gaseous Sb(SiMe3)Cl2, name: dichloro(trimethylsilyl)antimony by binary-encounter-Bethe (BEB) theory on G0W0 levels//ωB97X-D3(BJ) (remark: not checked against measurements) -> total cross section for ionization by electron impact at 70 eV 24.9 Å², total cross section for ionization by electron impact at 100 eV 23.5 Å², total cross section for ionization by electron impact at 200 eV 17.8 Å², total cross section for ionization by electron impact at 500 eV 10.0 Å², total cross section for ionization by electron impact at 1000 eV 5.97 Å²